formula & space group & system & functional & calculated bandgap energy [eV] & experiment \\
\hline
Cu$_{2}$SO$_{4}$ (copper(I) sulfate) & #70 & - & PBE0+D3(BJ)-ATM & 3.78 & - \\
o-hafnium oxide(100) surface & #29 & film 5.2 angstroms in thickness & AM05 & 4.09 & bulk HfO2 (amorphous): band gap 5.7 eV (electron energy loss spectroscopy) \\
CsSbF$_{6}$ (cesium hexafluoroantimonate) & #148 & - & HSE06@PBE & 7.38 & - \\
ScKBr$_{4}$(010) surface & #65 & film 5.3 angstroms in thickness & GGA-PBE & 2.70 & - \\